First-principles data

| crystal | system | functional | remark | surface energy σ [J/m^2] | expt. |
|---|---|---|---|---|---|
| (111) face-centered cubic Au surface | 11.8 Å thick film | PBE | doubtful: it includes the strain energy of another functional's geometry | 0.5 | Au (fcc, Fm-3m): mean surface energy = 1.4 J/m² |